First-principles data

ZrTa5Ru6 in P2/m, (001) surface, 13.6 Å film by r²SCAN+SOC → DOS within ~0.2 eV of EF 0.640 states/eV per atom
ZrSnS4 in P21, (100) surface, 12.5 Å film by PET-OMAD-S (machine-learned potential) → surface energy γ 0.48 J m-2
Sc3Co2In4 intermetallic in P-6, hexagonal, neutral Co monovacancy (VCo) (9-fold site), 27-atom cell, from the pure elements by DFT-LDA (remark: doubtful: it includes the strain energy of another functional's geometry) → defect formation enthalpy ΔHf 1.40 eV
SrCuTaS4 (strontium copper tantalum sulfide) in P21/m, monoclinic, Mg-on-Cu substitution (MgCu), 1 in 4 by DFT (PBEsol) (remark: doubtful: it relaxed to a cell whose proportions differ from the given one's by over 8%) → ΔE_sub -0.33 eV
HfRhPdSn in F-43m, neutral Sn-on-Rh antisite, 32-atom cell by r2SCAN meta-GGA → DOS within ~0.4 eV of EF 0.454 states/eV per atom
YSc2AlO6 (yttrium scandium aluminum oxide) in R3, rhombohedral, Sn-on-Al substitution (SnAl), 1 in 4 by HSE06 hybrid DFT → ΔE_sub 5.39 eV
stannite Cu2ZnGeSe4 in I-42m, Hg substituting for Zn, 1 in 4 by HSE06 hybrid DFT → computed widest DOS gap near the Fermi level EF 0.804 eV, computed occupied-unoccupied gap 0.804 eV; vs measured: undoped Cu2ZnGeSe4 (phase not stated): band gap = 1.6 eV (direct)
Na4Ag2PSb in Amm2, orthorhombic, Si-on-Sb substitution (SiSb), 1 in 4 by DFT (PBEsol) (remark: doubtful: the moment doesn't fit the electron count, so bands are partly filled on this k-mesh) → total spin moment per cell 0.772 μB, largest on-site spin moment 0.160 μB
Ba8RhPtAg2 in P2/m, neutral Rh-on-Ag antisite, 24-atom cell by r²SCAN+SOC → DOS within ~0.4 eV of EF 0.599 states/eV per atom
In6Ga4As3P5Sb2 in Cm, monoclinic by SevenNet-l3i5+D3(BJ) (machine-learned potential) → vL (polycrystal) 4.179 km/s, polycrystalline transverse sound velocity 2.159 km/s, Debye temperature (elastic) 243.4 K
Ba3ZnNi2O6 (barium zinc nickel oxide) in C2, monoclinic by OFR2 → net spin moment 0.33 μB per atom
Co5Pd intermetallic in P-3m1, trigonal by DFT (PBEsol) → computed band gap 0.00 eV